formula, case, theory, remark, core-level O 1s binding-energy shift (relative to its element's mean in the defect-free film) [eV]
low-density non-crystalline InGaZnO₄ (mass density 5.53 g/cm³), "O atom (neighbours Ga at 1.87 Å (which has 4 O), Zn at 2.01 Å (4 O), In at 2.14 Å (5 O), In at 2.43 Å (5 O)), pristine, quenched model 4", r²SCAN ΔSCF, not checked against measurements; a learned potential made the glass, 0.87